Simulation summary

At the HSE06-D3(BJ)//r²SCAN+rVV10 level, the reaction Hf* + 4 F* + 4 Sn(acac)2(g) → Hf vacancy + Hf(acac)4(g) + 4 SnF(acac)(g) at a top Hf atom (originally bonded to 5 F and 1 O) on am-HfO₂ with 6.7 F per nm² of surface (1.19 nm² supercell) (remark: r2SCAN+rVV10 missed its lab check on which materials etch; one patch of a glass that a learned potential made; the surface is metastable, as it has a lower form) shows an overall reaction energy per atom removed of 3.12 eV.
At the r²SCAN+rVV10 level, the reaction Al* + 3 F* + SiH4(g) → Al vacancy + AlHF2(g) + SiH3F(g) at a top Al atom (originally bonded to 3 F and 3 O) on fluorinated α-Al2O3(0001), with 10.2 F per nm² (in a rebuilt form of the surface, 1.37 nm² cell) (remark: this method missed its lab check on which materials etch; the starting site has a lower form; the surface has many rebuilt forms, and lower ones may exist) shows an overall reaction energy per atom removed of 5.19 eV.
According to RPBE//r²SCAN+rVV10, the reaction Al* + 3 F* + 2 Sn(acac)2(g) → Al vacancy + AlF(acac)2(g) + 2 SnF(acac)(g) at a top Al atom (originally bonded to 5 F) on 5-coordinate surface site on α-AlF₃(011̄2) (1.92 nm² supercell) (remark: r2SCAN+rVV10 missed its lab check on which materials etch) has an overall reaction energy per atom removed of 1.59 eV.
According to RPBE//r²SCAN+rVV10, the reaction Hf* + 4 F* + 2 CH4(g) → Hf vacancy + HfF2(CH3)2(g) + 2 HF(g) at a top Hf atom (originally bonded to 6 F) on (100) HfF₄ (1.52 nm² supercell) (remark: r2SCAN+rVV10 missed its lab check on which materials etch) has an overall reaction energy per atom removed of 5.35 eV.
At the ωB97M-V//r²SCAN+rVV10 level, the reaction Hf* + 4 F* + 4 SiCl4(g) → Hf vacancy + HfCl4(g) + 4 SiFCl3(g) at a top Hf atom (originally bonded to 6 F) on amorphous HfF4 (1.39 nm² cell) (remark: r2SCAN+rVV10 missed its lab check on which materials etch; one site of one small amorphous model) shows an overall reaction energy per atom removed of 1.72 eV.
At the ωB97M-V//r²SCAN+rVV10 level, the reaction Ni* + 2 Cl* + TMEDA(g) → NiCl2(TMEDA)(g) (TMEDA = tetramethylethylenediamine) at the added Ni atom (originally bonded to 4 Cl) on NiCl₂ (101̄4) with one NiCl₂ unit added (1.44 nm² supercell) (remark: not checked against measurements) shows an overall reaction energy per atom removed of -1.02 eV.
At the ωB97M-V//r²SCAN+rVV10 level, the reaction Ga* + 3 F* + CH4(g) → Ga vacancy + GaF2(CH3)(g) + HF(g) at a top Ga atom (originally bonded to 5 F) on GaF₃(011̄2) surface at its five-coordinated site (2.01 nm² supercell) (remark: r2SCAN+rVV10 missed its lab check on which materials etch) shows an overall reaction energy per atom removed of 5.03 eV.
According to ωB97M-V//r²SCAN+rVV10, the reaction Ga* + 3 F* + 2 Al(CH3)3(g) → Ga vacancy + GaF(CH3)2(g) + 2 AlF(CH3)2(g) at a top Ga atom (originally bonded to 3 F and 2 O) on F-terminated β-Ga₂O₃(010) (11.6 F/nm²) (1.37 nm² supercell) (remark: r2SCAN+rVV10 missed its lab check on which materials etch; the surface is metastable, as it has a lower form) has an overall reaction energy per atom removed of 2.16 eV.